Simulation summary

crystal, functional, shortest center-to-ligand Ge-O distance [Å], "longest Ge-O bond length, centre to ligand [Å]", partial charge on the central Ge from IAO population analysis [e], q(Ge) of the central atom from Bader analysis [e]
gaseous Ge(OEt)2, PBE0-D3(BJ), 1.769, 1.794, 0.81, 1.27